DFT results

Br6 Ca2 Pb1 (C2/m)
functional: G0W0+BSE
Eb (lowest direct exciton): 0.651 eV
spectral position of the lowest-energy bright exciton: 4.372 eV
refractive index n at 589 nm with electron-hole interaction: 2.063

Be2 Br6 Cs1 K1 (Cm)
functional: HSE06+BSE
Eb (lowest direct exciton): 0.701 eV
spectral position of the lowest-energy bright exciton: 5.047 eV
refractive index n at 589 nm with electron-hole interaction: 1.861